Computed values

ScGaTe₂ (R3̄m, no. 166) was studied in r2SCAN+rVV10, where its N(EF) equals 0.12 per eV per atom.

PdCuAg2 (P4/mmm) was studied in r²SCAN, where its N(EF) equals 0.33 per eV per atom.